crystal; symmetry; system; theory; result; experiment
monoclinic BiCaNaSe3; C2/m; -; at 0 K, the Pockels tensor; "max. clamped EO coefficient r_ij 0.00 pm/V; clamped n³r/ε in the optimal direction (ε parallel to the applied field) 0.00 pm/V; maximum clamped electro-optic figure of merit n³r 0.00 pm/V"; -
orthorhombic CoGa2GeNi2; Cmmm; -; r2SCAN; "D_calc 7.81 g/cm³; formation energy ΔE_cp relative to the most competing phases 50 meV/atom; cohesive energy (E_coh) 4.19 eV/atom; N(E_F) 0.41 per eV per atom"; -
tetragonal BiCsO6Zr2; P4/mmm; -; PBE; total magnetic moment per atom 0.0 μB per atom; -
tetragonal GaZr2; I4/mcm; -; anisotropic Eliashberg theory in r2SCAN; r2SCAN superconducting critical temperature from the anisotropic Eliashberg equations 2.2 K; superconducting temperature 0.38 K (C16)
rhombohedral AgNaSn2Te3; R3m; -; PBE; formation energy -0.3 eV/atom; -
rhombohedral Nb9Pd; R-3m; -; rev-vdW-DF2; formation energy 0.0 eV/atom; -
RuSn2; I4/mcm; -; r2SCAN; total magnetic moment per atom 0.0 μB per atom; -
cubic Br6CuRb2Sc; Fm-3m; -; r2SCAN; "D_calc 4.20 g/cm³; cohesive energy (E_coh) 3.39 eV/atom"; -
tetragonal In2Mg; I4/mmm; -; PBEsol; "D_calc 5.96 g/cm³; N(E_F) 0.41 per eV per atom"; -
rhombohedral BaH6IrRb; R-3m; -; r2SCAN; formation energy -0.6 eV/atom; -
monoclinic Ge3S7Se5Zn6; Cm; -; r2SCAN; average volume per atom 23 A^3/atom; -
elpasolite F6GaNaRb2; -; -; r2SCAN; "D_calc 4.26 g/cm³; formation energy ΔE_cp relative to the most competing phases -51 meV/atom; cohesive energy (E_coh) 4.16 eV/atom"; -
Ag3AuI4; Pm-3m; -; r2SCAN+rVV10; "D_calc 7.75 g/cm³; cohesive energy (E_coh) 2.53 eV/atom; N(E_F) 0.139 per eV per atom"; -
trigonal ordered GaSe0.25S0.75; P3m1; -; r2SCAN+rVV10; formation energy -0.7 eV/atom; -
orthorhombic Br3IZn; Fddd; -; r2SCAN+rVV10; "frequency of the lowest-lying optic mode at the zone centre 4 1/cm; maximum zone-center phonon frequency with LO-TO splitting 238 1/cm"; -
tetragonal LiMg2ScSn2; P-4m2; -; r2SCAN+rVV10; "frequency of the lowest-lying optic mode at the zone centre 92 1/cm; maximum zone-center phonon frequency with LO-TO splitting 300 1/cm"; -
tetragonal CsCu4S3; P4/mmm; -; r2SCAN+rVV10; total magnetic moment per atom 0.0 μB per atom; -
wurtzite PTl; -; -; HSE06; average volume per atom 27 A^3/atom; -
monoclinic Br3LuSe2W; C2; -; r2SCAN+rVV10; formation energy -1.4 eV/atom; -
Cd(NO3)Cl; Pna21; -; r2SCAN+rVV10; average volume per atom 16 A^3/atom; -
CrFeP4; P2/m; -; r2SCAN; calculated minimum direct band gap 0.47 eV; -
monoclinic O6ThTi2; C2/m; -; r2SCAN+rVV10, averaged at 300 K; avg. m_h* 1.45 m_0; -
trigonal O5P2; P321; -; r2SCAN; formation energy -2.0 eV/atom; O5P2 (phase not stated): formation enthalpy -1530 kJ/mol (293 K)
orthorhombic H2KPd; Cmcm; -; r2SCAN; "D_calc 3.64 g/cm³; formation energy ΔE_cp relative to the most competing phases 85 meV/atom; cohesive energy (E_coh) 2.63 eV/atom; N(E_F) 0.39 per eV per atom"; -
trigonal AlISb; P-3m1; -; an independent-particle absorption spectrum (r2SCAN, shifted to HSE06's gap); "high-frequency dielectric constant ε_∞ in the independent-particle approximation 6.98; calculated optical absorption edge minus bandgap 0.53 eV"; -
cubic Na3Pt4V; I-43m; wavelength: 633, thickness: 10; PBE, from the optical spectrum; plasma frequency of the conduction electrons 2.59 eV; -
orthorhombic Br2ClKMg; Cmcm; -; r2SCAN+rVV10; "D_calc 3.30 g/cm³; formation energy ΔE_cp relative to the most competing phases 13 meV/atom; cohesive energy (E_coh) 3.38 eV/atom"; -
triclinic La5O12Sc3; P-1; -; r2SCAN; "optical dielectric constant 4.54; frequency of the lowest-lying optic mode at the zone centre 63 1/cm; maximum zone-center phonon frequency with LO-TO splitting 641 1/cm; average frequency of the IR-active modes 94 1/cm"; -
tetragonal As2AuMn2Na; I4mm; -; HSE06; calculated minimum direct band gap 1.09 eV; -
Ag2CdI4; I-4; -; r2SCAN+rVV10; calculated bandgap 2.2 eV; -
trigonal CdLi2Se2; P3m1; -; r2SCAN+rVV10; Pekar factor 1/ε_∞ − 1/ε_0 for hot-carrier cooling 0.1139; -
hexagonal AsBaRb; P63/mmc; -; a calculation of effective masses (r2SCAN on HSE06+D3's structure, without spin-orbit coupling); "effective hole mass m_h* along the direction of smallest mass 0.13 m_0; largest principal effective mass of holes 0.47 m_0; vertical energy spacing from the valence band edge to the next band below 1.15 eV; minimum energy separation to the next conduction band for states near the CBM 0.34 eV; minimum splitting between the top two valence bands near the VBM 1.01 eV"; -